| Crystal | Space group | Case | Functional | Remark | Surface energy γ [J/m^2] |
|---|---|---|---|---|---|
| Zn3Pt2Sr3 (001) | Cmcm | - | r2SCAN meta-GGA | - | 0.7 |
| CuCo14 (111) | P42/mnm | - | r2SCAN meta-GGA | - | 2.4 |
| V4SiC3 (10-11) | P63/mmc | - | r2SCAN meta-GGA | - | 2.0 |
| Sn3Zn2Ca3 (130) | Cmcm | - | r2SCAN meta-GGA | - | 0.6 |
| Ga2Sr3O6 (001) | P1 | - | r2SCAN+rVV10 | perhaps lowered by a distortion | 1.2 |
| InCd2CuSe4 (110) | Cm | - | r2SCAN+rVV10 | - | 0.5 |
| Bi11GaF36 | C2 | (111) surface | r2SCAN meta-GGA | - | 0.5 |
| Sc5Si3 | P63/mcm | (0001) surface | DFT (PBEsol) | - | 1.5 |
| V3TaC (001) | Pnma | - | DFT (PBEsol) | - | 3.1 |
| NiAs-type MnSb | P63/mmc | (20-21) surface | r2SCAN meta-GGA | - | 0.8 |
| Zr2Al3C4 | P63/mmc | (0001) surface | r2SCAN meta-GGA | - | 1.7 |
| RuInSr2O6 (110) | P21/c | - | r2SCAN meta-GGA | perhaps lowered by a distortion | 1.4 |
| Ir3ZrMg2 (100) | Cmmm | - | r2SCAN meta-GGA | - | 2.1 |
| Sb(N3)3 | R-3 | (10-17) surface | r2SCAN+rVV10 | - | 0.2 |
| AlFe6Ge (100) | P4/mmm | - | r2SCAN meta-GGA | - | 2.2 |
| LaCuSb2 | P4/nmm | (101) surface | r2SCAN meta-GGA | - | 0.7 |
| Zn3Te2Se | Cc | (101) surface | r2SCAN+rVV10 | - | 0.5 |
| Sn8Zn7CuAs16 (121) | I-4 | - | r2SCAN meta-GGA | - | 0.8 |
| WZnSr2O6 (011) | P21/c | - | r2SCAN meta-GGA | - | 1.1 |
| CaV3O8 | P21/m | (011) surface | r2SCAN+U | - | 0.6 |
| CaB5O7F3 (010) | Cmc21 | - | r2SCAN meta-GGA | - | 0.4 |
| Cu2Pd3Ba (30-31) | P6/mmm | - | DFT (PBEsol) | - | 1.4 |
| NiCu2TeO6 (111) | I212121 | - | r2SCAN+U | may be polar | 1.0 |
| NiCo4Ho (10-11) | P-6m2 | - | r2SCAN meta-GGA | - | 2.1 |
| InHf2 (312) | I4/mcm | - | r2SCAN meta-GGA | - | 1.6 |
| ZrTaN2 | P4/mmm | (110) surface | r2SCAN meta-GGA | - | 1.4 |
| TiPd2 | I4/mmm | (001) surface | r2SCAN meta-GGA | - | 1.8 |
| Sn2P2Se6 (010) | Pc | - | r2SCAN+rVV10 | - | 0.2 |
| Cd3V2O8 | Pmc21 | (102) surface | r2SCAN meta-GGA | - | 0.7 |
| ZrRhZn | Cmcm | (021) surface | r2SCAN meta-GGA | - | 1.8 |
| Zn2LaPN4 (001) | I-42m | - | r2SCAN meta-GGA | - | 1.7 |
| perovskite NaSbO3 | Pnma | (100) surface | r2SCAN meta-GGA | - | 1.4 |